{"formula": "Fe4Ni15Rh", "sg": "P4/mmm", "xc": "DFT (r2SCAN)", "m(Rh) [Bohr magnetons]": 0.83}
{"formula": "Ta3Al3B", "sg": "Fd-3m, no. 227", "xc": "DFT (r2SCAN)", "ħω_p (intraband, unscreened) [eV]": 2.30, "energy of the lowest-lying plasmon [eV]": 19.70, "solar energy absorption of an opaque layer [%]": 44, "visible light transmittance of a 10 nm film [%]": 21, "⟨ε2^inter⟩ (800–2500 nm)": 44}
{"formula": "ScCr2VO6", "sg": "R3, no. 146", "xc": "r2SCAN+U", "spontaneous magnetization [T]": 0.23}
{"formula": "RbTl2V3F12", "sg": "R-3m, no. 166", "xc": "r2SCAN+U", "NV (300 K) [per cm³]": 2.8e+20, "separation of the two highest valence bands in the VBM spin channel [eV]": 0.18, "depth of the opposite-spin valence-band top below the VBM [eV]": 2.34}
{"formula": "Zr5GaSb3", "sg": "P6_3/mcm, no. 193", "xc": "DFT (r2SCAN)", "DOS at EF [per eV per atom]": 0.38}
{"formula": "Ca2RuGaN", "sg": "P4/mmm, no. 123", "xc": "DFT (r2SCAN)", "N 2p orbital occupancy per atom": 4.3, "mean energy of the filled nitrogen 2p states measured from the Fermi level [eV]": -4.69}
{"formula": "ScHfMn4", "sg": "F-43m", "xc": "DFT (r2SCAN)", "average QTAIM atomic volume of Sc [Å³]": 11.2, "average QTAIM atomic volume of Hf [Å³]": 16.9, "average QTAIM atomic volume of Mn [Å³]": 17.0}
{"formula": "Ca4Au5Ga3", "sg": "Cm", "xc": "DFT (r2SCAN)", "C11 [GPa]": 100, "C12 [GPa]": 58.2, "C13 [GPa]": 49.7, "C22 [GPa]": 126, "C23 [GPa]": 55.0, "C33 [GPa]": 98.5}
{"formula": "PtB", "sg": "I4/mmm, no. 139", "xc": "DFT (r2SCAN)", "Im ε_inter at ħω = 3 eV": 17, "Im ε_inter at ħω = 5 eV": 9.8}
{"formula": "Ca4LaPd5", "sg": "P4/mmm, no. 123", "xc": "DFT (r2SCAN)", "remark": "metallic, and in good metals electrons carry most of the heat", "bulk/shear modulus ratio": 2.53, "longitudinal sound velocity vL [km/s]": 3.87, "transverse acoustic velocity [km/s]": 1.97, "average sound velocity [km/s]": 2.21, "Debye temperature [K]": 234, "minimum lattice thermal conductivity [W/mK]": 0.55}
{"formula": "Ta2Ni9Sn", "sg": "P4/mmm, no. 123", "xc": "DFT (r2SCAN)", "ħω_p [eV]": 1.99, "RMS Fermi velocity [×10⁵ m/s]": 2.17, "product of resistivity and mean free path [×10⁻¹⁶ Ω m²]": 30.3, "lowest Drude plasma frequency [eV]": 1.04, "Drude plasma energy (maximum over directions) [eV]": 2.32, "best-axis ρλ [×10⁻¹⁶ Ω m²]": 22.7}
{"formula": "CaSF", "sg": "Cmce, no. 64", "xc": "DFT (r2SCAN)", "electron density-of-states effective mass [m_e]": 9.1, "conduction band effective density of states Nc at 300 K [per cm³]": 6.9e+20, "CB1–CB2 separation [eV]": 0.00, "hole effective mass [m_e]": 0.64, "density of states effective mass of holes [m_e]": 1.5, "NV (300 K) [per cm³]": 4.7e+19}